Computed values

GaSe<sub>3</sub>Si in P-31m
functional: r²SCAN+rVV10
convex hull distance ΔE<sub>hull</sub>: 58 meV per atom
crystal binding energy relative to isolated atoms: 3.71 eV atom⁻¹
density: 4.82 g/cc